Calculations on V_O near the a-SiO2/a-InGaZnO4 interface (z = 5.6 Å into a-SiO2 (z = 0 at interface 2), bonding neighbors: 2 Si) with HSE06 hybrid DFT (remark: one site in one model; a metastable level; this method missed its lab check) yield a +1/0 CTL referenced to the VBM of amorphous InGaZnO4 of 0.64 eV, a (+1/0) charge transition level below the CBM of amorphous InGaZnO4 of 1.98 eV, a +1/0 CTL referenced to the VBM of amorphous SiO2 of 1.43 eV and a (+1/0) charge transition level below the CBM of amorphous SiO2 of 6.05 eV. Calculations on V_O with H and F added, near the amorphous Al2O3/amorphous InGaZnO4 interface (depth in a-InGaZnO4 = 2.4 Å, relative to interface 1) with TASK (remark: one site in one model; the glass itself may hold the carrier; the same calculation in HSE06 missed its lab check) yield a +2/0 CTL referenced to the VBM of amorphous InGaZnO4 of 2.40 eV. Calculations on V_O + S near the interface of a-HfO2 on a-InGaZnO4 (depth in a-InGaZnO4 = 0.8 Å, relative to interface 1) with TASK (remark: one site in one model; one charge is only metastable; the glass itself may hold the carrier; includes a wider rearrangement of the stack; the same calculation in HSE06 missed its lab check) yield a +2/+1 CTL referenced to the VBM of amorphous InGaZnO4 of 2.55 eV.